Computed values

Sc2Ni9Sn (space group P4/mmm) by DFT (r2SCAN) => ħω_p (intraband, unscreened) 2.87 eV, minimum unscreened ħω_p over polarizations 2.45 eV, lowest plasmon energy ħω_pl 14.38 eV, −ε_1/ε_2 at 633 nm 0.24, opaque-surface solar absorptance α_sol 39 %, visible light transmittance of a 10 nm film 18 %
CrGaInF6 (space group C2) by r2SCAN+U => NN Ga–F separation 1.86 Å, NN Cr–F separation 2.00 Å, NN In–F separation 2.57 Å
BiZnCa (space group C2/m) by r2SCAN+rVV10 => interband transition threshold 0.43 eV, opaque-surface solar absorptance α_sol 53 %, visible light transmittance of a 10 nm film 20 %, width of the hyperbolic region 0.00 eV, interband ε_2 averaged over 800–2500 nm 6.0
Np2Se (space group P-3m1) by DFT (r2SCAN) => calculated band gap 0.00 eV
CrLi2NaF6 (space group R3) by r2SCAN+U shifted to the HSE06 gap => long-wavelength limit of the optical refractive index n_∞ 1.44, ε_∞ 2.08, n(589 nm) 1.45, zero-frequency electronic birefringence Δn(0) 0.002, optical anisotropy Δn (589 nm) 0.002, V-number 78
SnZn2Y2 (space group Cmmm) by DFT (r2SCAN) => D(E_F) 0.67 per eV per atom
TlCuHgS2 (space group P2/c) by r2SCAN+rVV10 => E_f -0.24 eV atom⁻¹
MnNiSbO6 (space group P-31c) by r2SCAN+U => NN Mn–O separation 1.89 Å, NN Sb–O separation 1.98 Å, NN Ni–O separation 2.08 Å